Computed values

Crystal, Symmetry, Method, Reflectance (450 nm) [%], Reflectance (550 nm) [%], Reflectance (633 nm) [%], Reflectance (650 nm) [%]
Nb3W2Mo, "Imma, No. 74", r2SCAN, 55, 53, 57, 59
Cu2Au6Ga, "P42/mnm, No. 136", r2SCAN, 51, 61, 81, 83
MgAl, I41/a, r2SCAN, 81, 80, 78, 78
Sc2Ni21B6, Fm-3m, r2SCAN, 49, 53, 56, 56
BaMgPdAu, "R3m, No. 160", r2SCAN, 45, 56, 58, 58
Ca5Ir19P12, P-62m, r2SCAN, 45, 47, 45, 45
MgNbRh2, "I4/mmm, No. 139", r2SCAN, 54, 51, 52, 53
BaInSb, "Pnma, No. 62", r2SCAN+rVV10, 45, 47, 44, 44
BaAg2AsTe4, "I222, No. 23", r2SCAN+rVV10, 33, 36, 38, 37
BaPdIn2Ge, "I4mm, No. 107", r2SCAN, 56, 60, 53, 53
Pd2ZnAl8, C2/m, r2SCAN, 72, 67, 67, 68
LaCoZnGa2, P4/mmm, r2SCAN, 50, 48, 50, 51
CaZn2Ge2, "P4/nmm, No. 129", r2SCAN, 57, 49, 47, 47
Co5Ni, "P-62m, No. 189", r2SCAN, 70, 70, 67, 67
Mn2FeCuN, P4/mmm, r2SCAN, 40, 46, 47, 48
NbO (niobium monoxide), "Pm-3m, No. 221", r2SCAN, 47, 59, 55, 56